crystal; space group; system; method; calculated bandgap energy [eV]; experiment
AlSb; P4₂/mnm, No. 136; uniaxial [110] strain of -1.5%, laterally clamped; HSE06; 1.27; unstrained AlSb (zincblende, F-43m): band gap = 1.58 eV (300 K)